tetragonal Ir6CoSi7 (#123) by MACE-MPA-0 (machine-learned potential) => formation energy -0.3 eV/atom
SnGe4S3Te2 (R3m), +2.4% biaxial strain in the (0001) plane by DFT-r2SCAN => mean electron effective mass 0.28 m_e
Ge6O (P-31m) by DFT-HSE06 (remark: doubtful) => density of states within about 0.2 eV of the Fermi level 0.429 states/eV per atom
cubic Na2O (#227) by DFT-HSE06 => theoretical band gap 2.3 eV
trigonal PdAuAl2 (#164) by TM => volume 17 Å³/atom
trigonal NiAuCu3In (#156) by DFT-PBEsol => formation energy 0.0 eV/atom
rhombohedral Pd3TeSe5 (#146) by DFT (LDA) => theoretical band gap 0.0 eV
L21 MnFe2Si by MS-B86bl (remark: doubtful: the run may have ended in a false, metastable or unconverged electronic or spin state) => density of states within about 0.2 eV of the Fermi level 0.981 states/eV per atom, mean Fermi velocity 1.337 10⁵ m/s, largest spin moment on one atom 2.631 μB
orthorhombic Sr2BiI (#74) by SevenNet-0 (machine-learned potential) => formation energy -1.2 eV/atom
tetragonal Sr2ZrTiO6 (#99) by DFT-HSE06 => theoretical smallest direct gap 3.892 eV
monoclinic C10H10Br4N2Pt (#12) by HSE06+D3(BJ) => theoretical smallest direct gap 1.807 eV
trigonal Mg3HgZn4Te8 (#156) by DFT-HSE06 => formation energy -0.7 eV/atom